According to AM05, an Y atom occupying a La lattice site (9-fold site) in Ga3NiLa4 (space group Pmm2) (1-in-16 replacement) (remark: doubtful: it includes the strain energy of another functional's geometry) has a substitutional energy of -0.2 eV. According to LDA, an In atom occupying an Al lattice site in Al2Ca2Se5 (space group P-3m1) (1-in-8 replacement) (remark: doubtful: it includes the strain energy of another functional's geometry) has a substitutional energy of 0.8 eV. According to AM05, a Ga atom occupying an Al lattice site (next to 9 Al and 3 Cr) in gamma2-Al8Cr5 (1-in-16 replacement) (remark: doubtful: it includes the strain energy of another functional's geometry) has a substitutional energy of 0.2 eV. According to PBEsol, a Ru atom occupying a Fe lattice site in Ir2Fe (space group P-3m1) (1-in-9 replacement) has a substitutional energy of 0.2 eV. According to r2SCAN+D3(BJ), Cl substituting for S in Ag2In2SSe3 (space group C2) (1 in 4) has a substitutional energy of 0.7 eV. According to PBEsol, a C atom occupying a Ga lattice site (site 2 of 2) in beta-Ga2Se3 (space group Cc) (1-in-12 replacement) has a substitutional energy of 4.9 eV. At the HSE06 level, a Cl atom occupying a S lattice site (next to 3 Cd and 1 Mg) in CdMgSSe (space group Pm) (1-in-8 replacement) (remark: doubtful: it includes the strain energy of another functional's geometry) shows a substitutional energy of 1.2 eV. At the PBEsol level, Zr substituting for Nb in CrTa2NbC4 (space group R3m) (1 in 4) shows a substitutional energy of -0.6 eV. According to r2SCAN, a Ga atom occupying a Sb lattice site (site 3 of 3) in Ni3La4Sb8 (space group Fmm2) (1-in-16 replacement) has a substitutional energy of 0.7 eV. At the MACE-MPA-0+D3(BJ) (machine-learned potential) level, a Rh atom occupying a Ru lattice site in RuNa4H6 (space group R-3c) (1-in-4 replacement) shows a substitutional energy of -0.1 eV. At the HSE06 level, an In atom occupying a Mg lattice site in PtScMg (space group P31m) (1-in-9 replacement) shows a substitutional energy of -0.2 eV. According to r2SCAN, Ga substituting for Si in BaSi2 (space group P4332) (1 in 16) (remark: doubtful) has a substitutional energy of -0.2 eV. According to HSE06, Os substituting for Ru (site 1 of 3) in Ca2Ru3CoGe4 (space group P-4m2) (1 in 9) has a substitutional energy of 0.8 eV. At the PET-OMat-S (machine-learned potential) level, Re substituting for W (next to 3 Mo, 4 Ta and 7 W) in Ta2W4Mo (space group R-3m) (1 in 16) shows a substitutional energy of -0.4 eV. At the HSE06 level, a Ga atom occupying an Al lattice site (next to 6 Al and 6 Cu) in Al2Cu2Ni (space group R3m) (1-in-14 replacement) shows a substitutional energy of 0.1 eV. At the r2SCAN level, a P atom occupying a S lattice site in Sc4NS (space group C2/m) (1-in-6 replacement) shows a substitutional energy of 1.0 eV.